Calculated properties

According to PBE, tetragonal BaBiCdF [P4/nmm, no. 129] (remark: doubtful: it includes the strain energy of another functional's geometry) has a formation energy of -1.82 eV per atom.
At the PBEsol level, hexagonal HfN₃Ta₂ [P-6m2, no. 187] shows a formation energy of -1.25 eV per atom.
According to PBE+D3(BJ), In2Te2S [R-3m] has a formation energy of -0.30 eV per atom.
At the PBEsol level, cubic C₃Sn₅ [P-43m, no. 215] shows a formation energy of 0.95 eV per atom.